a RuAl/Hf0.5Zr0.5O2/RuAl capacitor (polar Pca2_1 (001) film, (110) electrodes, short-circuited) (8 cation planes thick, ordered alloy, CsCl-type RuAl strained to fit the film, abrupt single-domain model, polarization counted from cubic fluorite, with 1 O added for each outermost cation at its top interface, at the bottom electrode) was studied in RPBE on r²SCAN+rVV10 geometries (remark: the same calculation in r2SCAN+rVV10 missed its lab check; an electrode reconstructed; includes any change in the interface's bonding), where its n-type SBH difference between polarization states (away from minus toward the electrode) equals -0.15 eV.
Within RPBE on r²SCAN+rVV10 geometries, a short-circuited capacitor of tetragonal P4mm PbZr0.5Ti0.5O3(001) with Rh-terminated RhAl(001) electrodes (16 cation planes thick, ending in (Zr,Ti)O2 below and PbO above, ordered alloy, CsCl-type RhAl strained to fit the film, abrupt single-domain model, at the bottom electrode) (remark: the same calculation in r2SCAN+rVV10 missed its lab check; the electrode is strained by up to 5.2%; a band edge is near the Fermi level in r2SCAN+rVV10, so carriers may spill into the film; includes any change in the interface's bonding) is found to have an n-type SBH difference between polarization states (away from minus toward the electrode) of 1.44 eV.
Within TASK on r²SCAN+rVV10 geometries, a shorted MIM capacitor with a wurtzite AlN(0001) dielectric and Pt(111) electrodes (8 cation planes thick, fcc Pt strained to fit the film, abrupt single-domain model, with 1/3 H added for each outermost cation at its top interface, at the bottom electrode) (remark: the same calculation in r2SCAN+rVV10 missed its lab check; an electrode reconstructed; includes any change in the interface's bonding) is found to have an n-type SBH difference between polarization states (away from minus toward the electrode) of 0.01 eV.
a shorted capacitor of polar (Pca21) Hf0.5Zr0.5O2 (001) between O-ended RuO2(100) electrodes (8 cation planes thick, ordered alloy, rutile RuO2 strained to fit the film, abrupt single-domain model, polarization counted from cubic fluorite, with 1/2 H added for each outermost cation at its top interface, at the top electrode) was studied in spin-polarized r²SCAN+rVV10 on geometries relaxed without spin (remark: the same calculation in r2SCAN+rVV10 missed its lab check; an electrode reconstructed; sensitive to spin; includes any change in the interface's bonding), where its n-type SBH difference between polarization states (away from minus toward the electrode) equals 0.93 eV.
Within RPBE on r²SCAN+rVV10 geometries, a short-circuited W(110)/Hf0.5Zr0.5O2(001)/W(110) capacitor with a polar Pca2_1 film (8 cation planes thick, ordered alloy, bcc W strained to fit the film, single domain, polarization counted from cubic fluorite, with Ga in place of all the outermost cations and 1/2 O removed for each outermost cation at its top interface, at the bottom electrode) (remark: the same calculation in r2SCAN+rVV10 missed its lab check; an interface reacted; includes any change in the interface's bonding) is found to have an n-type SBH difference between polarization states (away from minus toward the electrode) of -0.45 eV.
Within PBEsol with a finer k-mesh on r²SCAN+rVV10 geometries, ferroelectric orthorhombic (Pca2_1) Hf0.5Zr0.5O2(001) sandwiched between short-circuited Si-terminated CoSi2(001) electrodes (8 cation planes thick, ordered alloy, fluorite-type CoSi2 strained to fit the film, abrupt single-domain model, polarization counted from cubic fluorite, with 1 O removed for each outermost cation at its top interface, at the bottom electrode) (remark: the same calculation in r2SCAN+rVV10 missed its lab check; the electrode is strained by up to 5.1%; electrons in the film probably pin an interface's barrier; includes any change in the interface's bonding) is found to have an n-type SBH difference between polarization states (away from minus toward the electrode) of -0.34 eV.
Within PBEsol with a finer k-mesh on r²SCAN+rVV10 geometries, a short-circuited Ru(0001)/ZrO2(111)/Ru(0001) capacitor with a polar Pca2_1 film (6 cation planes thick, hcp Ru strained to fit the film, abrupt single-domain model, polarization counted from cubic fluorite, with 1/2 O added and 1/2 H added for each outermost cation at its top interface, at the top electrode) (remark: the same calculation in r2SCAN+rVV10 missed its lab check; includes any change in the interface's bonding) is found to have an n-type SBH difference between polarization states (away from minus toward the electrode) of -0.33 eV.
a wurtzite-type Al0.86B0.14N(0001) capacitor with Si-terminated CoSi2(111) electrodes at zero bias (film 8 cation layers thick, zigzag-chain ordering of the rarer cation, CaF2-type CoSi2 coherently strained to the film, abrupt monodomain model) was studied in LDA on r²SCAN+rVV10 geometries (remark: the same calculation in r2SCAN+rVV10 missed its lab check; the electrode is strained by up to 7.1%; an electrode reconstructed; includes any change in the interface's bonding), where its n-type SBH difference between polarization states (away from minus toward the electrode) equals -0.22 eV.
a shorted MIM capacitor with a wurtzite Al0.67Sc0.33N(0001) dielectric and W(110) electrodes (8 cation planes thick, ordered alloy with zigzag chains of the rarer cation, bcc W strained to fit the film, abrupt single-domain model, with 1/3 N removed for each outermost cation at its top interface, at the bottom electrode) was studied in PBEsol with a finer k-mesh on r²SCAN+rVV10 geometries (remark: the same calculation in r2SCAN+rVV10 missed its lab check; includes any change in the interface's bonding), where its n-type SBH difference between polarization states (away from minus toward the electrode) equals -0.44 eV.
Within PBEsol with a finer k-mesh on r²SCAN+rVV10 geometries, a shorted MIM capacitor with a wurtzite Ga0.67Sc0.33N(0001) dielectric and Mo(110) electrodes (d = 8 cation planes, chain-ordered alloy (zigzag chains of the minority cation), bcc Mo with in-plane lattice fixed to the film's, single domain) (remark: the same calculation in r2SCAN+rVV10 missed its lab check; the electrode is strained by up to 5.2%; an interface reacted; includes any change in the interface's bonding) is found to have an n-type SBH difference between polarization states (away from minus toward the electrode) of -0.09 eV.
Within PBEsol on r²SCAN+rVV10 geometries, a wurtzite-type Zn0.67Mg0.33O(0001) capacitor with Si-terminated NiSi2(111) electrodes at zero bias (film 8 cation layers thick, zigzag-chain ordering of the rarer cation, CaF2-type NiSi2 coherently strained to the film, abrupt monodomain model) (remark: the same calculation in r2SCAN+rVV10 missed its lab check; carriers spilled into the film in r2SCAN+rVV10, so barriers and fields reflect a pinned band edge, not the interface; includes any change in the interface's bonding) is found to have an n-type SBH difference between polarization states (away from minus toward the electrode) of 0.03 eV.
Within RPBE on r²SCAN+rVV10 geometries, a shorted capacitor of wurtzite Al0.67Sc0.33N (0001) on Pt(111) and under Zr-ended ZrN(111) (8 cation planes thick, ordered alloy with zigzag chains of the rarer cation, fcc Pt and rock-salt ZrN strained to fit the film, abrupt single-domain model, at the bottom electrode) (remark: the same calculation in r2SCAN+rVV10 missed its lab check; includes any change in the interface's bonding) is found to have an n-type SBH difference between polarization states (away from minus toward the electrode) of -0.55 eV.
Within LDA on r²SCAN+rVV10 geometries, an orthorhombic (Pca2_1) Hf0.5Zr0.5O2(001) ferroelectric capacitor with N-terminated TiN(111) electrodes at zero bias (8 cation planes thick, ordered alloy, rock-salt TiN strained to fit the film, abrupt single-domain model, polarization counted from cubic fluorite, with 1/2 O added for each outermost cation at its top interface, at the top electrode) (remark: the same calculation in r2SCAN+rVV10 missed its lab check; an electrode reconstructed; includes any change in the interface's bonding) is found to have an n-type SBH difference between polarization states (away from minus toward the electrode) of 0.46 eV.
Within LDA on r²SCAN+rVV10 geometries, an orthorhombic (Pca2_1) Hf0.5Zr0.5O2(001) ferroelectric capacitor with O-terminated IrO2(100) electrodes at zero bias (8 cation planes thick, ordered alloy, rutile IrO2 strained to fit the film, abrupt single-domain model, polarization counted from cubic fluorite, with 1/2 O removed for each outermost cation at its top interface, at the bottom electrode) (remark: the same calculation in r2SCAN+rVV10 missed its lab check; an electrode reconstructed; includes any change in the interface's bonding) is found to have an n-type SBH difference between polarization states (away from minus toward the electrode) of 2.03 eV.
Within RPBE on r²SCAN+rVV10 geometries, a short-circuited W(110)/HfO2(001)/W(110) capacitor with a polar Pca2_1 film (8 cation planes thick, bcc W strained to fit the film, abrupt single-domain model, polarization counted from cubic fluorite, with 1 O added for each outermost cation at its top interface, at the top electrode) (remark: the same calculation in r2SCAN+rVV10 missed its lab check; includes any change in the interface's bonding) is found to have an n-type SBH difference between polarization states (away from minus toward the electrode) of 0.28 eV.
Within RPBE on r²SCAN+rVV10 geometries, a shorted capacitor of wurtzite GaN (0001) between MoO2-ended SrMoO3(001) electrodes (8 cation planes thick, cubic perovskite SrMoO3 strained to fit the film, abrupt single-domain model) (remark: the same calculation in r2SCAN+rVV10 missed its lab check; a band edge is near the Fermi level in r2SCAN+rVV10, so carriers may spill into the film; includes any change in the interface's bonding) is found to have an n-type SBH difference between polarization states (away from minus toward the electrode) of 1.13 eV.